Computed values

According to r2SCAN ΔSCF on r2SCAN+rVV10 geometries, a Zr atom (in C3H9NOZr; bonded to N and O, and to 3 O of the surface) of the adsorbed product of the step (O)2Zr(NEtMe)2* + H2O → (O)2Zr(NEtMe)(OH)* + HNEtMe (earlier: Zr(NEtMe)4 binds at O-H and loses NEtMe as HNEtMe, then the grafted group loses NEtMe as HNEtMe to another O-H) on (-111)-oriented monoclinic ZrO2 after surface hydroxylation (4.5 × 10¹⁴ OH/cm² in bridging sites) (θ = 0.75 nm⁻²) (remark: its lab check passed, but had no case like this; the product may have lower forms; less sure for a transition metal in a compound) has a Zr 3d5/2 binding energy shift relative to the substrate peak of -0.70 eV, an initial-state Zr 3d5/2 chemical shift referenced to the substrate signal of -0.90 eV and a final-state (screening) contribution to the Zr 3d5/2 binding energy shift from the substrate line of 0.20 eV.
At the HSE06 ΔSCF on r2SCAN+rVV10 geometries level, a Zr atom (in C9H17N2Zr; bonded to 2 N and 5 C, and to O of the surface) of the adsorbed product of the step O-H* + ZrCp(NMe2)3 → O-Zr(C5H5)(NMe2)2* + HNMe2 on amorphous Ta2O5 with 4.7 OH per nm² (coverage 0.79 per nm²) (remark: not checked against measurements; one small patch, and a learned potential made the glass; the surface is metastable, as it has a lower form; the product may have lower forms; less sure for a transition metal in a compound) shows a Zr 3d5/2 core-level shift (CLS) vs. gas-phase CpZr(NMe2)3 Zr bonded to 3 N and 5 C of 0.17 eV.